{"compound": "Ir2Ni4Co", "space_group": "C2/m", "system": "193Ir Mössbauer parameters", "method": "DFT (r2SCAN)", "Mössbauer quadrupole splitting of iridium [mm/s]": 0.39, "electric field gradient Vzz at Ir [×10²¹ V/m²]": 2.33, "ηQ(Ir)": 0.69}
{"compound": "NiUSi", "space_group": "Pnma", "method": "DFT (r2SCAN)", "ωp [eV]": 1.18, "rms band velocity at the Fermi level [×10⁵ m/s]": 1.14, "product of electrical resistivity ρ and carrier mean free path λ [×10⁻¹⁶ Ω m²]": 43.6, "smallest intraband plasma frequency [eV]": 0.97, "maximum Drude plasma frequency [eV]": 1.38, "product of resistivity and electron mean free path along the most favourable axis [×10⁻¹⁶ Ω m²]": 33.9}
{"compound": "P4/nmm BaHBr(001) on P-43m Cu3NbS4(110)", "method": "r²SCAN+rVV10", "work of separation per unit area [J/m²]": 0.31, "interface dipole (ID) [eV]": -2.27}
{"compound": "cesium tetraperoxotantalate(V) (Cs3Ta(O2)4)", "space_group": "I-42m", "system": "mobile electrons", "method": "HSE06 with spin–orbit coupling", "thermoelectric power at 900 K and a carrier density of 1e+18 cm⁻³ [uV/K]": -746, "thermoelectric power at 900 K and a carrier density of 1e+19 cm⁻³ [uV/K]": -548, "thermoelectric power at 900 K and a carrier density of 1e+20 cm⁻³ [uV/K]": -351, "thermoelectric power at 900 K and a carrier density of 1e+21 cm⁻³ [uV/K]": -164}